Calculated properties

orthorhombic InAl2TiO6 (space group #60) / r²SCAN+U (remark: the magnetic order is undecided) / largest atomic moment 0.74 μB / magnetisation 0.11 T / lead of parallel spins over the best other order 0.0 meV per magnetic atom
tetragonal Sr2Co2N3 (space group #115) / r²SCAN / calculated band gap 0.00 eV
orthorhombic Fe2Pt5Al (space group #65) / r²SCAN / net magnetic moment 0.00 μB per atom
cubic Ta4H3 (space group #220) / r²SCAN / density 15.21 g/cm³ / energy above competing phases 18 meV/atom / cohesive energy 5.75 eV/atom / states at Fermi level 0.27 per eV per atom
rhombohedral K4HfTi3Te8 (space group #166) / r²SCAN (remark: the magnetic order is undecided) / net magnetic moment 0.25 μB per atom
tetragonal Ti3CrC4 (space group #139) / r²SCAN / shear modulus 170 GPa / Young's modulus 416 GPa
Lu2NiO5 (space group Immm) / r²SCAN+U / volume 13.5 Å³ per atom
rhombohedral Ca3SbP (space group #161) / AFQMC on cohesion (against r²SCAN) / correction by AFQMC to the cohesive energy -0.13 eV per atom
rhombohedral LiAg4Fe3F14 (space group #166) / HSE06 / calculated band gap 2.17 eV
cubic RaZrF6 (space group #225) / r²SCAN / bulk modulus 39 GPa
triclinic Cu2TiO4 (space group #2) / r²SCAN / formation energy -1.77 eV per atom
orthorhombic CuGaAl2O5 (space group #47) / r²SCAN / net magnetic moment 0.00 μB per atom
trigonal InHfSbS5 (space group #156) / r²SCAN+rVV10 / volume 24.4 Å³ per atom
MnCu2 (space group I4/mmm), (112) surface / r²SCAN / work function 3.88 eV
orthorhombic Pd3Pb2As (space group #36) / r²SCAN / shear modulus 31 GPa / Young's modulus 85 GPa
rhombohedral Zr2As2Te (space group #166) / r²SCAN+rVV10 / density 6.55 g/cm³ / energy above competing phases 37 meV/atom / cohesive energy 5.25 eV/atom / states at Fermi level 0.34 per eV per atom
rhombohedral Rb8Ba6Lu6PdTe7O42 (space group #148) / r²SCAN / density 7.11 g/cm³ / energy above competing phases 31 meV/atom / cohesive energy 4.90 eV/atom
hexagonal CoNiPd6Si4 (space group #189) / r²SCAN / formation energy -0.58 eV per atom
monoclinic Ba2CaY2C3 (space group #11) / r²SCAN / formation energy -0.23 eV per atom
B2N2Se (space group P21) / HSE06 / calculated band gap 2.27 eV
monoclinic Sc2Ta3Ir5 (space group #10) / r²SCAN / formation energy -0.78 eV per atom
orthorhombic HfFe4Si2 (space group #58) / r²SCAN / bulk modulus 165 GPa
monoclinic Sc3B4C (space group #12), temperature: 2400 / PET-OMat, by classical dynamics at 300 K / linear thermal expansion at 300 K in dynamics under a universal potential 10.1 10⁻⁶/K
BaMg2Sn (space group P4/nmm) / r²SCAN / formation energy -0.51 eV per atom